low-density amorphous InGaZnO₄ (4.75 g/cm³), In atom (bonded to 5 O at 2.05 to 2.39 Å), defect-free, quenched sample 7; HSE06 on r2SCAN geometries (remark: such values missed their lab check, which had only other elements; a learned potential made the glass); ¹¹⁵In NQCC (C_Q) -171 MHz